DFT results

ZnAlON (space group Pca2<sub>1</sub>) (T/K = 600) was studied in r²SCAN, where its frequency below which phonons contribute 50% of κ<sub>L</sub> equals 68 cm-1 and its frequency below which phonons contribute 90% of κ<sub>L</sub> equals 234 cm-1.